With vdW-DF-C09, we obtain for KNa$_{2}$YBr$_{3}$Cl$_{3}$ (P1, triclinic) (remark: doubtful: it includes the strain energy of another functional's geometry) an alloy formation enthalpy from the R3 parent compounds KNa$_{2}$YCl$_{6}$ and KNa$_{2}$YBr$_{6}$ of 2.790 meV/atom.
With SCAN, we obtain for KNa$_{2}$YBr$_{5}$Cl (P1, triclinic) (remark: doubtful: it includes the strain energy of another functional's geometry) an alloy formation enthalpy from the R3 parent compounds KNa$_{2}$YCl$_{6}$ and KNa$_{2}$YBr$_{6}$ of -1.616 meV/atom.